Q: What does LAK on r²SCAN geometries give for a Ga atom (bonded to 4 O; 3.58 Å from the defect) at an O vacancy holding two H (charge +2; as one H on metal and a hydroxyl; the missing O was bonded to 2 In and 1 Ga; nearest metals Ga at 1.8 Å, In at 2.3 Å, In at 2.4 Å, Ga at 3.2 Å and In at 3.4 Å) in low-density a-InGaZnO4 (ρ = 5.24 g/cm³) (remark: such values missed their lab check; a learned potential made the glass)?
A: The C_Q(⁷¹Ga) is 23.5 MHz.